DFT (r2SCAN) predicts that orthorhombic MoZnCa2N4 [Pmn21] has an E_hull of 41 meV/atom, a cohesion energy of 4.69 eV atom⁻¹ and a density of 4.11 g/cm3. DFT (r2SCAN) predicts that YPdCuGe2 [I-4m2] has an incompressibility of 118 GPa. DFT (r2SCAN) gives tetragonal AgKH2 [I-42d] an ab-plane effective electron mass of 0.48 m₀ and a conduction-band effective mass along c of 0.38 m₀. hybrid DFT (HSE06) gives Na3Y2PuTe6 [C2/m] a calculated band-gap energy of 1.82 eV.